We ran DFT (r2SCAN) on MnPt5Cu4 in Pmma, No. 51 and found that its nearest-neighbour bond length d(Pt–Cu) is 2.59 Å and its nearest-neighbour bond length d(Mn–Pt) is 2.66 Å. We ran r2SCAN+rVV10 on SrAuNpTe3 in Cmcm, No. 63 and found that its nearest-neighbour bond length d(Au–Te) is 2.76 Å, its nearest-neighbour bond length d(Np–Te) is 3.16 Å and its nearest-neighbour bond length d(Sr–Te) is 3.36 Å. We ran DFT (r2SCAN) on Hf3NbZn8 in R3m, No. 160 and found that its NN Zn–Zn separation is 2.54 Å, its nearest-neighbour bond length d(Hf–Zn) is 2.95 Å and its nearest-neighbour bond length d(Nb–Zn) is 2.95 Å. When TiCr2Si6 in C222, No. 21 is calculated with DFT (r2SCAN), the nearest-neighbour bond length d(Cr–Si) is 2.44 Å, the NN Si–Si separation is 2.45 Å and the nearest-neighbour bond length d(Ti–Si) is 2.52 Å. We ran DFT (r2SCAN) on Ti2Cu3Al3 in Pmmm, No. 47 and found that its nearest-neighbour bond length d(Ti–Cu) is 2.68 Å, its nearest-neighbour bond length d(Cu–Al) is 2.69 Å and its nearest-neighbour bond length d(Ti–Al) is 2.69 Å. When C12H16AgClN4O6 in P-42_1c, No. 114 is calculated with r2SCAN+rVV10, the nearest-neighbour bond length d(C–H) is 1.09 Å, the nearest-neighbour bond length d(C–N) is 1.15 Å, the nearest-neighbour bond length d(C–O) is 1.42 Å, the nearest-neighbour bond length d(O–Cl) is 1.45 Å and the nearest-neighbour bond length d(Ag–N) is 2.24 Å. We ran DFT (r2SCAN) on Y3In3Al2 in Cmcm, No. 63 and found that its nearest-neighbour bond length d(In–Al) is 2.74 Å and its nearest-neighbour bond length d(Y–In) is 3.14 Å. When Ti2PtCu in P2_1/m, No. 11 is calculated with DFT (r2SCAN), the nearest-neighbour bond length d(Ti–Cu) is 2.65 Å and the nearest-neighbour bond length d(Ti–Pt) is 2.66 Å. When Ca3Mg7Zn2 in R-3m is calculated with DFT (r2SCAN), the nearest-neighbour bond length d(Mg–Zn) is 2.79 Å, the NN Mg–Mg separation is 3.04 Å, the nearest-neighbour bond length d(Ca–Zn) is 3.52 Å and the nearest-neighbour bond length d(Ca–Mg) is 3.58 Å. We ran r2SCAN+U on Ga2AlCrO6 in R3, No. 146 and found that its nearest-neighbour bond length d(Al–O) is 1.88 Å, its nearest-neighbour bond length d(Ga–O) is 1.90 Å and its nearest-neighbour bond length d(Cr–O) is 1.97 Å. We ran DFT (r2SCAN) on LaFeGe in P4/nmm, No. 129 and found that its nearest-neighbour bond length d(Fe–Ge) is 2.52 Å and its nearest-neighbour bond length d(La–Fe) is 3.10 Å. When Mn2CoNi in P4/mmm, No. 123 is calculated with DFT (r2SCAN), the nearest-neighbour bond length d(Mn–Co) is 2.47 Å and the nearest-neighbour bond length d(Mn–Ni) is 2.52 Å.